Simulation summary

| Crystal | System | Method | Remark | Activation energy of permeability (peak of the lowest-barrier path across the glass, gas-phase reference) [eV] | Diffusion barrier (highest point on the lowest-barrier path through the glass, relative to the lowest-energy site) [eV] |
|---|---|---|---|---|---|
| amorphous carbon-doped silicon oxide (SiCOH) with a methyl/Si molar ratio of two thirds (represented by Si27C18O45H54) | one H2O molecule, at the bottleneck in one periodic cell, closest contact 2.23 Å between H of the gas and H of the glass, opening centred 2.19 Å from the nearest atom of the undisturbed structure | rev-vdW-DF2 on r2SCAN+rVV10 geometries | not checked against measurements; the glass is a bond-switching model; a lower path may be missing; the top is approximate, as no saddle converged | -0.20 | 0.23 |